First-principles data

* Sr2GaTaO6 (space group I4/m): r²SCAN static dielectric constant κ 26.4 [measured: Sr2GaTaO6 (complex perovskite): static permittivity 27 (at microwave frequency)]
* GeAsP (space group C2, #5), calculated at 300 K: r2SCAN+rVV10 cubic anharmonic force as a percentage of the harmonic force at classical thermal displacements 16, four-phonon percentage of the total scattering rate of heat-carrying phonons 6, percent of lattice heat conduction due to interband phonon tunneling 0.00
* monoclinic trirutile CrTa2O6: r2SCAN+U and HSE06 static dielectric constant κ 31.3
* Ga2TaSbO8 (space group Cmmm, #65), mobile holes (h⁺): HSE06+SOC thermopower S with 1e+18 carriers/cm³ at 300 K 552 μV K⁻¹, thermopower S with 1e+19 carriers/cm³ at 300 K 355 μV K⁻¹, thermopower S with 1e+20 carriers/cm³ at 300 K 171 μV K⁻¹, thermopower S with 1e+21 carriers/cm³ at 300 K 51 μV K⁻¹
* Ba6SnNb4O18 (space group R-3m), at 300 K: r²SCAN lattice contribution to the thermal conductivity along a within one grain of size 100 nm 2.6 W/mK, lattice contribution to the thermal conductivity along b within one grain of size 100 nm 2.6 W/mK, κL ∥ c (within one 100 nm grain) 1.6 W/mK
* ordered Hf0.5Ti0.5O2 (space group I41md, #109): r²SCAN (remark: has imaginary modes) lowest phonon frequency ω_min (imaginary shown as negative) -54 cm^-1, phonon cutoff frequency 813 cm^-1
* SrP (space group P-62m, #189): r2SCAN and r2SCAN+rVV10 static dielectric constant κ 11.2
* NaH2PO4·2H2O (space group P212121): r²SCAN elastic tensor component C44 18.2 GPa, elastic tensor component C55 20.5 GPa, elastic tensor component C66 10.6 GPa